Compound & Symmetry & System & Theory & Remark & ¹⁷⁷Hf isotropic hyperfine parameter a$_{iso}$ [MHz] & Dipolar ¹⁷⁷Hf hyperfine coupling constant T (A∥ = a$_{iso}$ + 2T) [MHz] \\
\hline
HfO2 & Pca21 & La on Hf's site next to Zr on Hf's site, charge 0, spin 1/2, about C1 symmetry, nucleus: Hf with 7 O at 2.02 to 2.25 Å, 2.1 Å from the atom with the most spin & DD-PBE0 on HSE06 geometries & a lower, rearranged state exists; the electron may be partly the host's own; the isotropic part lacks core polarization & -23.9 & -0.86 \\